Q: What does rVV10 give for the (110) surface of Hf2RuNi [Fm-3m] (9.1 Å film) (remark: doubtful: it includes the strain energy of another functional's geometry)?
A: The surface energy is 1.93 J m-2.

Task: estimate the vdW-DF-C09 result for the (11-20) surface of MgAl2 [P-3m1] (4.4 Å film) (remark: doubtful: it includes the strain energy of another functional's geometry).
Answer: surface energy 1.08 J m-2

Task: estimate the GGA-PBEsol result for the monoclinic MgCd₂HgSe₄(010) surface [Cm] (8.6 Å film).
Answer: E_vac − E_CBM 4.39 eV

Task: estimate the r²SCAN result for the Cd_Al defect (next to 6 Al, 2 Ta and 4 Ti) in monoclinic TiTaAl₂ [P2/m] (1 in 18).
Answer: average DOS within approximately ±0.4 eV of the Fermi level 0.813 states/eV per atom

Task: estimate the GGA-PBEsol result for the Va_Fe× defect in hexagonal Fe₂Se₃O₉ [P6₃/m] (28-atom cell) (remark: not the ground state).
Answer: mean radial displacement of the defect's first coordination shell (positive outward) 0.538 Å and maximum host-atom displacement Δr_max 0.903 Å

Task: estimate the PW91 result for orthorhombic SrZrO₃ [Pnma].
Answer: calculated bandgap energy 3.73 eV

Task: estimate the rev-vdW-DF2 result for the Br_Se defect (next to 2 Sn and 1 V) in monoclinic VSnSe₄ [P2/m] (25% Br).
Answer: average DOS within approximately ±0.4 eV of the Fermi level 0.544 states/eV per atom

Q: What does GGA-PBE give for the trigonal In₃NPAs(112̄0) surface [P3m1] (4.0 Å film)?
A: The E_vac − E_CBM is 3.86 eV.